Computed values

We ran GGA-PBE on beta-zirconium (under 1 GPa pressure) and found that its density of states within about 0.2 eV of the Fermi level is 1.786 states/eV per atom and its mean Fermi velocity is 4.055 10⁵ m/s.
When Ti3Bi (P63/mmc, #194) is calculated with GGA-PBE, the density of states within about 0.2 eV of the Fermi level is 1.594 states/eV per atom.
When simple cubic elemental bismuth is calculated with r²SCAN, the density of states within about 0.2 eV of the Fermi level is 0.517 states/eV per atom.
We ran LDA on scandium(III) nitride (ScN) (Fm-3m, #225) (-1% axial strain in the [111] direction) and found that its density of states within about 0.2 eV of the Fermi level is 0.035 states/eV per atom, its energy relative to the unstrained cell is 1.525 meV/atom and its uniaxial stress, positive in tension is -4.213 GPa.